Computed values

amorphous-phase Nb₂O₅, reaction Nb-O + H2S → Nb-SH + H-O of one molecule with one Nb-O bond, product state, one 1.83 Å Nb–O bond chosen for a low-energy product, attacked Nb bonded to 5 O, leaving O bonded to 2 Nb at 109° to the reacting bond / r2SCAN+rVV10 (remark: a learned potential made the glass; other bonds change too; the attacked bond doesn't fully break) / Bader charge on Nb at the site of attack 2.71 e / q_Bader(leaving O) -1.31 e / q_Bader(S of the molecule) -0.45 e / Bader charge of the transferred hydrogen 0.66 e